[DFT-r2SCAN] orthorhombic LaCoGa2 in No. 63: ρ × λ (worst axis) = 17.4 ×10⁻¹⁶ Ω m²